Computed values

H-covered Si(001)-2×1 with unrebonded SB steps, reaction SiH4(g) + H* → SiH3* + H2(g) (exchange with a surface group; the molecule's Si atom gives one of its own H atoms to the leaving group, and takes the surface's) at a surface Si atom at a step's edge, 4.73 nm² cell; transition-state theory on rev-vdW-DF2//r2SCAN+rVV10 (remark: not checked against measurements; a lower path may exist); log10 of the rate of crossing the barrier in s⁻¹ (from the gas at 1 Torr, per free site, 400 °C) -9.7; log10 of the rate of crossing the barrier in s⁻¹ (from the gas at 1 Torr, per free site, 600 °C) -6.1; log10 of the rate of crossing the barrier in s⁻¹ (from the gas at 1 Torr, per free site, 800 °C) -3.8; log10 of the rate of crossing the barrier in s⁻¹ (from the gas at 1 Torr, per free site, 1000 °C) -2.2